First-principles data

Compound, System, Theory, Remark, Result
"freestanding ZrO2 membrane with (011) faces and 8 cation layers, derived from the monoclinic P21/c polymorph", with 3 adsorbed HCl per face in a 38 Å² surface unit cell, r2SCAN+rVV10, the same calculation in HSE06 missed its lab check; sensitive to the arrangement of H; the k-mesh can miss a band edge, "ionisation energy (from the bulk band edge, mean of both faces) 8.02 eV"
freestanding (100)-oriented tetragonal HfO2 (P42/nmc) thin film with a thickness of 8 cation layers, "+1.5% biaxially strained bare slab, indexed to a 3.6 × 3.6 × 5.2 Å cell", r2SCAN+rVV10, "not checked against measurements; the film left that phase as it relaxed, and what it became depends on the search; the k-mesh can miss a band edge", ionisation energy (mean of both faces) 6.05 eV; electron affinity (mean of both faces) 1.68 eV; calculated band gap (counting any surface states) 4.37 eV
unsupported (001) nanosheet comprising 6 cationic layers of orthorhombic Pbcn-Hf0.5Zr0.5O2, "Miller indices referred to a 5.0 × 5.7 × 5.2 Å cell, alternating Hf and Zr planes, 1 H2O adsorbed per 28 Å² cell on each surface", r2SCAN+rVV10, not checked against measurements; sensitive to the arrangement of H; the k-mesh can miss a band edge, ionisation energy (mean of both faces) 6.47 eV; electron affinity (mean of both faces) 1.79 eV; calculated band gap (counting any surface states) 4.67 eV